First-principles data

prereactive complex in the gas-phase abstraction reaction of Al(CH3)2Cl with CH3 forming Al(CH3)2 and CH3Cl, in the doublet electronic state | r2SCAN-D4//ωB97X-D3(BJ) (remark: not checked against measurements) | enthalpy relative to the separated reactants at 298 K: -33.9 kJ mol⁻¹
Al-site vacancy at the Al-terminated surface of the Os2Al3-type Ru2Al3(001) slab, lowest-energy termination, no surface reconstruction | r²SCAN (remark: this method missed its lab check on pure metals' adatoms; uses lower magnetic states in which it wasn't relaxed) | Em: 1.52 eV | Arrhenius activation energy for diffusion (formation + migration), stoichiometric material at 300 °C: 3.39 eV
N at the coincidence-site interface formed by Ru(0001) and WC-structure TaN(0001) with Ta termination, A = 1.01 nm² per solute, coincidence lattice of 16:13 surface meshes, azimuthal rotation 13.9°, TaN strained by 2.2% and 2.2% | GGA-PBEsol (remark: not checked against measurements; an idealized interface, with no sites tried inside the TaN) | energy change on moving the solute from an interstitial site in bulk Ru to the most stable segregation site: -3.03 eV
amorphous Si3N4 film surface with NH2 and NH site densities of 4.3 and 4.3 nm⁻², respectively, inhibitor layer of ethanol (bound by EtOH → C2H5O* + H*, opening a bond of the surface), A = 1.16 nm² per cell | ωB97M-V//r2SCAN+rVV10 (remark: r2SCAN+rVV10 missed its lab check on layers' densities and losses; one more molecule would fit; one patch of a glass that a learned potential made; sensitive to the site; the slab has a lower form; this layer may not form) | maximum coverage before sites run out or added molecules gain over 1.0 eV less than the first: 1.7 molecules per nm²
gaseous GaH(OiPr), name: hydrido(isopropoxo)gallium | binary-encounter-Bethe (BEB) theory on Hartree-Fock orbitals with an ωB97M-V threshold (remark: not checked against measurements) | total cross section for ionization by electron impact at 50 eV: 11.8 Å² | total cross section for ionization by electron impact at 70 eV: 12.7 Å² | total cross section for ionization by electron impact at 100 eV: 12.5 Å² | total cross section for ionization by electron impact at 200 eV: 10.2 Å² | total cross section for ionization by electron impact at 500 eV: 6.23 Å² | total cross section for ionization by electron impact at 1000 eV: 3.88 Å²
compacted amorphous SiO2, one CH4 molecule, most stable site in a single supercell, center 2.97 Å from the nearest unperturbed host atom, shortest guest–host distance d(H–O) = 2.52 Å, static | r2SCAN+rVV10 (remark: the glass is a bond-switching model) | 13th highest harmonic frequency from the guest-only partial Hessian: 150 cm⁻¹ | 14th highest harmonic frequency from the guest-only partial Hessian: 120 cm⁻¹
Si(001)/SiO2 system, Si dangling bond (backed by three Si, a centre of the Pb family) near the interface, 0.9 Å into the Si from interface 1, total charge +1, reaction: Si-H + H on an anion → bare Si + H2 | HSE06 + transition-state theory with a kT/h prefactor (remark: one path at one site in one model; the H2 is bound to the site; may include a change elsewhere in the stack; the reactants have a lower arrangement; this method missed its lab check) | decadic logarithm of the forward rate constant in 1/s, corrected for zero-point energy, at 125 °C: 2.7 | decadic logarithm of the forward rate constant in 1/s, corrected for zero-point energy, at 400 °C: 7.1
a-Ta2O5 slab with 4.7 surface OH per nm², tricarbonyl(1,3-cyclohexadiene)ruthenium adsorbed, in-plane cell area 1.27 nm², pressure of the gas 10 Pa | transition-state theory on HSE06-D3(BJ)//r2SCAN+rVV10 (remark: not checked against measurements; one patch of a glass that a learned potential made; the slab has a lower form) | log10 of the equilibrium fractional coverage of the molecular (non-dissociated) precursor state at 250 °C, ignoring its reactions: -2.8
solid Zr(C7H7)(C5H5) (C7H7 has SMILES C1=CC=C[CH-]C=C1), molecular crystal, space group Pnma, 4 formula units per primitive cell | r2SCAN+rVV10//rev-vdW-DF2 (remark: the same calculation in rev-vdW-DF2 missed its lab check on differences between like compounds) | vibrationless sublimation energy Δ_subE at 0 K: 112.8 kJ mol⁻¹ | latent heat of sublimation at 298 K: 106.8 kJ mol⁻¹
isolated neutral Li–Xe diatomic system, state: lowest found, energy reference: free atoms | scalar-relativistic Hartree-Fock (remark: not checked against measurements) | interaction energy at a separation of 2.4 Å: 0.649 eV | interaction energy at a separation of 2.6 Å: 0.431 eV | interaction energy at a separation of 2.8 Å: 0.315 eV | interaction energy at a separation of 3 Å: 0.244 eV | interaction energy at a separation of 3.25 Å: 0.183 eV | interaction energy at a separation of 3.5 Å: 0.136 eV
Hacac adsorbed on Ni/Si-terminated NiSi(111), Hacac: acetylacetone (enol) | RPBE//rev-vdW-DF2 (remark: the same calculation in rev-vdW-DF2 missed its lab check) | adsorption energy, with more negative values meaning stronger binding: -0.02 eV | formation energy referenced to gas-phase CH4, H2O and H2: 6.09 eV
the Cu adatom on fcc Cu(110), ideal cut | RPBE (remark: the same calculation in r2SCAN missed its lab check) | migration energy barrier in the [-110] direction: 0.27 eV | diffusion activation energy (formation + migration) along [-110]: 0.57 eV | barrier height for migration crosswise to [-110]: 0.31 eV | activation energy Q for diffusion across the [-110] direction, including formation and migration: 0.61 eV
F-terminated Si(100)-(2×1), one F per dimer atom, etch step (*Ge)2SiF2 + HF(g) → (*Ge)SiF3 + *GeH (HF breaking the Si-Ge back bond; once the site has reacted with 1 F2; Ge in place of two of the site's Si neighbours), surface area of 1.18 nm² per cell | r2SCAN+rVV10 | silicon-fluorine distance in the transition-state geometry, for the bond that forms: 1.80 angstrom | germanium-hydrogen distance in the transition-state geometry, for the bond that forms: 1.88 angstrom | F-H separation at the saddle point (bond broken in the reaction): 1.10 angstrom | Si-Ge separation at the saddle point (bond broken in the reaction): 2.85 angstrom | ν_imag of the transition state (lower bound): 608 cm⁻¹
monoclinic hafnia, Re_Hf, net spin moment: 2 μB for charge -1, 3 μB for charge -2 | HISS (remark: a lower electronic state was found; one charge is never the lowest (negative U); the spin is unsure; from an extrapolated curve; such values missed their lab check) | structural relaxation energy of the q = -2 state from the atomic positions of the q = -1 state: 3.31 eV
gaseous SiEt(NMe2)2, name: bis(dimethylamido)(ethyl)silicon | ωB97M-V//ωB97X-D3(BJ) | Si 3p character of the excess-electron orbital in the relaxed anion: 48 % | Si 3s character of the excess-electron orbital in the relaxed anion: 18 % | N 2p character of the excess-electron orbital in the relaxed anion: 16 % | C 2p character of the excess-electron orbital in the relaxed anion: 7 % | H 1s character of the excess-electron orbital in the relaxed anion: 6 % | RMS radius of the excess-electron orbital in the relaxed anion: 2.0 angstrom
a-Al2O3 slab with 7.2 surface OH per nm², dicarbonyl(methylcyclopentadienyl)(nitrosyl)molybdenum adsorbed on a full inhibitor layer of acetic acid (bound by AcOH + OH* → C2H3O2* + H2O; 5.4 per nm²), A = 1.11 nm² per cell | transition-state theory on HSE06-D3(BJ)//r2SCAN+rVV10 (remark: not checked against measurements; one patch of a glass that a learned potential made; the reference layer relaxed to a lower form; the slab has a lower form; with estimated vibrations) | activation energy of non-dissociative desorption at 250 °C (Arrhenius): 0.53 eV | log10 of the rate coefficient for molecular desorption in s⁻¹ at 150 °C: 11.5 | log10 of the rate coefficient for molecular desorption in s⁻¹ at 250 °C: 12.8
gaseous AuCl3, name: gold trichloride | PBE0-D3(BJ)//ωB97X-D3(BJ) (remark: not checked against measurements) | AIE (cation rearranges): 9.96 eV | vertical electron affinity: 4.09 eV | electron affinity E(optimized neutral) − E(optimized anion): 4.45 eV | vertical detachment energy (VDE) of the anion: 4.74 eV
wurtzite aluminum nitride, Va_N–O_N complex, charge -1, spin 1/2, about Cs symmetry, nucleus: Al with 3 N at 1.92 to 1.93 Å and 1 Al at 2.61 Å, 2.61 Å from the atom with the most spin | r2SCAN on HSE06 geometries | quadrupole coupling constant CQ(²⁷Al): -7.18 MHz | spin density integrated over the atom's Voronoi cell: 0.030 electrons
C in Fd-3m, F on C's site, charge -1, 2 unpaired electrons, no free-carrier scattering, 1e20 defects/cm³ | r2SCAN + T-matrix and Boltzmann transport (remark: this method missed its lab check on dopants that give free carriers; leaves out scattering by the defect's spin or reorientation) | phonon heat conductivity at a temperature of 200 K: 1150 W/m-K | phonon heat conductivity at a temperature of 400 K: 493 W/m-K | phonon heat conductivity at a temperature of 600 K: 417 W/m-K
the reaction SiHN(CH3)2* → N(CH3)2* + SiH* on Si-terminated tetragonal WSi2(112) | harmonic transition-state theory on rev-vdW-DF2 (remark: this method missed its lab check on barriers; the surface itself rearranges) | base-10 logarithm of the forward reaction rate constant in s⁻¹ at 200 °C: 12.4 | base-10 logarithm of the forward reaction rate constant in s⁻¹ at 300 °C: 12.5 | base-10 logarithm of the forward reaction rate constant in s⁻¹ at 400 °C: 12.6
indium gallium zinc oxide in R3m, rhombohedral, H_i, orientationally averaged, ordered configuration, +1 charge state, without scattering by free carriers | r2SCAN + T-matrix and Boltzmann transport (remark: this method missed its lab check on dopants that give free carriers; the defect's scattering is probably a little low; the real, disordered material conducts heat much less well; rough, as an atom is too loosely held to be harmonic) | lattice thermal conductivity κL (300 K, 1e17 defects/cm³): 24.8 W/m-K | lattice component of the thermal conductivity at room temperature with 1 × 10¹⁸ defects per cm³: 24.6 W/m-K | lattice thermal conductivity at room temperature for a defect concentration of 1 × 10¹⁹ cm⁻³: 23.6 W/m-K | lattice contribution to the thermal conductivity at room temperature with 1 × 10²⁰ defects per cm³: 18.8 W/m-K | lattice thermal conductivity at room temperature for a defect concentration of 1 × 10²¹ cm⁻³: 10.3 W/m-K
isolated molybdenum adatom on Ru(0001) at full hydrogen coverage of the fcc hollows | r2SCAN+rVV10 (remark: this method missed its lab check on metal adatoms; one such structure, met by chance) | adsorption energy relative to the gas-phase atom after incorporation into or restructuring of the surface: -3.467 eV
a shorted capacitor of polar (Pca21) Hf0.5Zr0.5O2 (001) between Zr(0001) electrodes, 8 cation planes thick, ordered alloy, hcp Zr strained to fit the film, abrupt single-domain model, polarization counted from cubic fluorite | LDA on r2SCAN+rVV10 geometries (remark: the same calculation in r2SCAN+rVV10 missed its lab check; the electrode is strained by up to 6.6%; an electrode reconstructed; includes any change in the interface's bonding) | change in electron barrier height on polarisation reversal (pointing away from the electrode minus towards it): -0.44 eV
amorphous mixed oxide of indium, gallium and zinc in the atomic proportions 2:1:2, Zn atom (neighbours O at 2.05, 2.09, 2.10, 2.18 and 2.20 Å; nearest metal Zn at 3.00 Å), sample 2, generated by quenching, no defect introduced | LAK ΔSCF on r2SCAN geometries (remark: not checked against measurements; a learned potential made the glass) | core-electron binding energy shift ΔCEBE of Zn 2p from the Zn mean in the defect-free film: 0.46 eV
loss of one I atom from adsorbed AlH2I to the Mo(110) surface, leaving AlH2* and I* | r2SCAN+rVV10//rev-vdW-DF2 (remark: the same calculation in rev-vdW-DF2 missed its lab check; a bond is so stretched that an adsorbate may be little more than its pieces) | activation barrier relative to the adsorbed reactant: 0.03 eV
short-circuited Ru(0001)/Pca2_1-Hf0.5Zr0.5O2(111)/Ru(0001) heterostructure, 6 cation planes thick, ordered alloy, hcp Ru strained to fit the film, abrupt single-domain model, polarization counted from cubic fluorite, with Nb in place of all the outermost cations and 1/2 O added for each outermost cation at its top interface, polarized toward the top interface | RPBE on r2SCAN+rVV10 geometries (remark: not checked against measurements; the film became distorted at an interface) | Δ(E_CBM − EF) at the top interface relative to the stoichiometric termination: -0.21 eV
N dangling bond (backed by three Ga) near the interface of Al2SiO5 on GaN(0001), 1.3 Å from the Al2SiO5/N-face GaN(000-1) interface (interface 2), on the GaN side | HSE06 (remark: one site in one model; shallow levels aren't counted) | equilibrium charge state with EF = E_VBM of GaN: 0.00 e | equilibrium charge state with EF at the conduction band edge of GaN: -1 e
layered hexagonal AlN alloyed with Zn and V (25% and 12.5% of the cation sublattice, respectively), flat layers imposed, fully relaxed, single Al30Zn12V6N48 SQS | r2SCAN+rVV10 | N effective coordination number: 4.2 | mean bond length around N: 1.945 angstrom
one In atom on a free-standing 1H-TaS2 sheet with an isolated Ta vacancy | rev-vdW-DF2 (remark: the same calculation in r2SCAN+rVV10 missed its lab check) | binding strength at the deepest site, measured from the isolated atom (positive if bound): 4.45 eV | E_f at the lowest-energy site (μ_In = bulk In): -2.02 eV | energy at the most stable site relative to an adatom on the pristine sheet: -1.26 eV
SiCl3I* dissociation into SiCl3* and I* on Si-terminated C54 TiSi2(111) with 8.8 Si adatoms per nm², in-plane cell area 1.36 nm² | RPBE//rev-vdW-DF2 (remark: it binds differently on the clean surface) | change in apparent activation energy relative to the clean surface, both measured from the gas phase: 0.34 eV
elementary step *Al(N(CH3)2)3Br → *Al(N(CH3)2)3 + *Br over the Al-terminated Al3Ta (110) facet | optB88-vdW//rev-vdW-DF2 (remark: the same calculation in rev-vdW-DF2 missed its lab check) | activation barrier relative to the adsorbed reactant: 0.67 eV
the reaction W(Cp)* + O* → W(cyclo[CCHCHCHCH])* + OH* on W(110) | harmonic transition-state theory on optB88-vdW//rev-vdW-DF2 (remark: the same calculation in rev-vdW-DF2 missed its lab check on barriers) | 200 °C forward rate constant per site at unit coverages, log10(k/s⁻¹): -2.4 | 300 °C forward rate constant per site at unit coverages, log10(k/s⁻¹): 0.1 | 400 °C forward rate constant per site at unit coverages, log10(k/s⁻¹): 1.9 | common logarithm of the rate constant of the back reaction in s⁻¹ per site, at 300 °C and unit coverages: 9.6